Calculated properties

ordered AlP$_{0.5}$As$_{0.5}$ (R3m), ε_[0001] = +1.5%, uniaxial by GFN1-xTB (tight binding) → volume per atom 21.6 Å3/atom
Li$_{6}$S$_{2}$HI (C2), (001) plane strained biaxially by +1.5% by PBEsol → first-shell H bond distance (max.) 1.873 Å, (001) out-of-plane strain -1.380 %